DFT results

At the ωB97M-V/SMD//B3LYP-D4 level, the first transition state in the aqueous oxidation of the Si-As bond of SiF3-AsH2 (a cluster model of arsenic-doped silicon) by H2O2 (3 further explicit waters, etchant at 1 mol/L, multistep oxidation; at this point: Si-O forms and H transfer) shows a Si–As(leaving group) Wiberg bond index of 0.94, an IAO charge on the central Si atom of 1.69 e, a charge of the departing As atom in the intrinsic atomic orbital basis of -0.08 e and a Wiberg bond index (WBI) for the incipient Si–O bond of 0.35.